Simulation summary

Compound  Case  Functional  θ_max(Br–Si–Cl) [°]  Br-Si-I bond angle (min.) [°]  θ_max(Br–Si–I) [°]  Angle subtended at Si by Cl and I [°]
gaseous SiClBr2I⁺  doublet, cation of: dibromochloroiodosilane  ωB97X-D3(BJ)  116  83  113  112